Calculated properties

Crystal & Symmetry & Method & Minimum optical phonon frequency ω_min at the Γ point (imaginary modes negative) [cm^-1] \\
\hline
hexagonal In₃AlO₆ & P6̄m2 & DFT (PBEsol) & 77.21 \\